DFT results

formula & symmetry & case & theory & electronic density of states near the Fermi level (within about 0.2 eV) [states/eV per atom] \\
\hline
La$_{3}$CuN$_{3}$ & P4/mmm, #123 & - & r2SCAN+SOC & 0.203 \\
Sc$_{2}$HfTe$_{4}$ & Cmmm, #65 & +2% biaxial strain in the (001) plane, other dimensions held & WC & 0.649 \\